Simulation summary

Calculations on the aq. reaction producing SiF(OH)(GeH$_3$)$_2$ + GeH$_4$ from HF + Si(OH)(GeH$_3$)$_3$ (undissociated solutes at 1 mol L⁻¹ in pure water, no explicit solvent molecules) with DLPNO-CCSD(T)/CBS//B3LYP-D4 plus ωB97M-V/SMD solvation (remark: checked against only a few measurements; the continuum hydrates HF too weakly) yield a Gibbs energy of reaction at 25 °C of -113.2 kJ/mol.

With r2SCAN-D4/SMD//B3LYP-D4, we obtain for the reaction of Si(NH$_2$)$_3$(NHSiH$_3$) with H$_3$PO$_4$ in aqueous solution to form SiH$_3$(NH$_2$) and Si(NH$_2$)$_3$(OP(O)(OH)$_2$) (undissociated solutes at 1 mol L⁻¹ in pure water, no explicit solvent molecules) (remark: checked against only a few measurements) a Gibbs energy of reaction at 25 °C of -79.8 kJ/mol.

Calculations on the aqueous reaction HOOCCOOH + Zn(OH)(OGa(OH)2(H2O))(H2O)2 → Ga(OH)2(OC(O)(C(O)(OH)))(H2O) + Zn(OH)2(H2O)2 (undissociated solutes at 1 mol L⁻¹ in pure water, no explicit solvent molecules) with ωB97M-V/C-PCM//B3LYP-D4 (remark: checked against only a few measurements) yield a Gibbs energy of reaction at 25 °C of 59.6 kJ/mol.

With r2SCAN-D4/SMD//B3LYP-D4, we obtain for the aqueous reaction H2O + Ti(OH)3(OTi(OH)3) → Ti(OH)4 + Ti(OH)4 (undissociated molecules at 1 mol/L in pure water, no explicit solvent) (remark: checked against only a few measurements) a Gibbs energy of reaction at 25 °C of 14.1 kJ/mol.